Simulation summary

Crystal; Symmetry; System; Method; E_g (r2SCAN+U, 4f electrons included) [eV]
Ti₂Gd₂O₇ pyrochlore; -; U: 5, valence: 3; r2SCAN+U, with Gd³⁺ and U = 5 eV; 3.23
Gd₄CaO₇; P-1; U: 5, valence: 3; r2SCAN+U, with Gd³⁺ and U = 5 eV; 4.14
NdAgCs₂Br₆; Fm-3m; U: 5, valence: 3; r2SCAN+U, with Nd³⁺ and U = 5 eV; 2.74
ScGdO₂; R-3m; U: 5, valence: 3; r2SCAN+U, with Gd³⁺ and U = 5 eV; 0.00
Gd₂GeO₅; P2₁/c; U: 5, valence: 3; r2SCAN+U, with Gd³⁺ and U = 5 eV; 4.41
HgGd₂; I4/mmm; U: 5, valence: 3; r2SCAN+U, with Gd³⁺ and U = 5 eV; 0.00